Simulation summary

| Formula | Symmetry | Theory | Calculated largest energy gap near the Fermi level [eV] | Calculated energy gap between occupied and unoccupied states [eV] | lab value |
|---|---|---|---|---|---|
| orthorhombic GeS$_2$ | Fdd2, #43 | DD-RSH-CAM | 4.538 | 4.538 | GeS2 (amorphous): optical gap = 3.15 eV |